Rh₃PtAl₄(110) in #123 (6.2-Å-thick slab) was studied in r²SCAN, where its mean NN distance equals 2.563 Å, its z_max − z_min of the slab's atomic positions equals 4.449 Å and its shortest interatomic distance equals 2.501 Å.

LuAuIn(101̄0) in #189 (20.0-Å-thick slab) was studied in r²SCAN, where its mean NN distance equals 2.872 Å, its z_max − z_min of the slab's atomic positions equals 18.49 Å and its shortest interatomic distance equals 2.799 Å.

Within r²SCAN, the (001) surface of SrNi4P2 in P42/mnm (5.2 Å film) is found to have a mean NN distance of 2.306 Å, a z_max − z_min of the slab's atomic positions of 4.618 Å and a shortest interatomic distance of 2.175 Å.

Within r²SCAN, Ag₂AsS₃(010) in #44 (22.8-Å-thick slab) is found to have a mean NN distance of 2.341 Å, a z_max − z_min of the slab's atomic positions of 20.84 Å and a shortest interatomic distance of 2.189 Å.

NaLaTiO₄(100) in #129 (9.4-Å-thick slab) was studied in HSE06, where its mean NN distance equals 2.034 Å, its z_max − z_min of the slab's atomic positions equals 8.006 Å and its shortest interatomic distance equals 1.696 Å.

NbV₂Ga₂(001) in #12 (4.8-Å-thick slab) was studied in r²SCAN, where its mean NN distance equals 2.611 Å, its z_max − z_min of the slab's atomic positions equals 3.652 Å and its shortest interatomic distance equals 2.604 Å.

The (100) surface of Sc5Al3 in I4/mmm (6.5 Å film) was studied in r²SCAN, where its mean NN distance equals 2.932 Å, its z_max − z_min of the slab's atomic positions equals 4.618 Å and its shortest interatomic distance equals 2.893 Å.

Within HSE06, the (11-20) surface of CsMgTlCl6 in P312 (6.6 Å film) is found to have a mean NN distance of 2.511 Å, a z_max − z_min of the slab's atomic positions of 6.926 Å and a shortest interatomic distance of 2.276 Å.

RuTlF₆(112̄0) in #166 (7.7-Å-thick slab) was studied in PBEsol, where its mean NN distance equals 1.983 Å, its z_max − z_min of the slab's atomic positions equals 6.612 Å and its shortest interatomic distance equals 1.842 Å.

Within PBEsol, a (112̄0)-oriented film of La₂SbSe (slab thickness ca. 9 Å, Miller indices {110} in the underlying cubic lattice, Ce substitution at the outermost La positions) is found to have a mean NN distance of 2.985 Å, a thickness excluding van der Waals radii of 6.931 Å and a distance from a substituted site to the nearest host atom in the film of 2.887 Å.

InGa₂P₂Sb(010) in #44 (8.2-Å-thick slab) was studied in HSE06, where its mean NN distance equals 2.451 Å, its z_max − z_min of the slab's atomic positions equals 6.850 Å and its shortest interatomic distance equals 2.342 Å.

Pd₃Te₂(0001) in #155 (10.6-Å-thick slab) was studied in r²SCAN, where its mean NN distance equals 2.654 Å, its z_max − z_min of the slab's atomic positions equals 9.167 Å and its shortest interatomic distance equals 2.624 Å.

Within HSE06, Ba₂CaB₂S₆(100) in #12 (14.9-Å-thick slab) is found to have a mean NN distance of 2.151 Å, a z_max − z_min of the slab's atomic positions of 14.81 Å and a shortest interatomic distance of 1.767 Å.

Ti₄Nb₄Ir(110) in #139 (13.6-Å-thick slab) was studied in r²SCAN, where its mean NN distance equals 2.688 Å, its z_max − z_min of the slab's atomic positions equals 11.44 Å and its shortest interatomic distance equals 2.584 Å.

hexagonal diterbium trioxide(101̄1) (8.3-Å-thick slab) was studied in PBEsol, where its mean NN distance equals 2.174 Å, its z_max − z_min of the slab's atomic positions equals 7.400 Å and its shortest interatomic distance equals 2.064 Å.

Within HSE06, the (10-10) surface of Cs3ClBr2 in P-3m1 (13.0 Å film) is found to have a mean NN distance of 3.428 Å, a z_max − z_min of the slab's atomic positions of 11.61 Å and a shortest interatomic distance of 3.248 Å.